crystal, space group, system, functional, remark, E_f [eV]
RbMnCl2Br, I4/mcm, "neutral Br-on-Mn antisite, 40-atom cell, from the pure elements", LDA, doubtful: it includes the strain energy of another functional's geometry, 2.24